formula & symmetry & theory & volume [Å³/atom] \\
\hline
Sn4STe3 & R-3m & r2SCAN+SOC & 30.1 \\